Computed values

1. Si(100)-(2×1), with one F on each dimer atom, etch step (*Si)2(*SiF)SiF + Cl(g) → (*Si)2SiClF + *SiF• (Cl• breaking the Si-Si dimer bond), 1.18 nm² cell: r2SCAN+rVV10 new Si–Cl bond length in the product 2.06 angstrom